First-principles data

Crystal	Symmetry	Theory	Remark	Energy of mixing ΔE_mix (reference states: BaMg2Pb2 and BaMg2Sb2, both in space group P4/nmm) [meV atom⁻¹]
PbMg4Ba2Sb3	#115	PBEsol	doubtful: the cell and its end members may not have kept one structure	6.859
PbMg2BaSb	#25	PBEsol	doubtful: the cell and its end members may not have kept one structure	-13.06